How well do first-principles methods describe DyNi9In2 (P4/mbm)?

Lattice constant c: calculated: PBE 4.831 Å | measured: 4.815 Å (YNi9In2 type)
Lattice constant a: calculated: PBE 8.218 Å | measured: 8.2 Å (YNi9In2 type)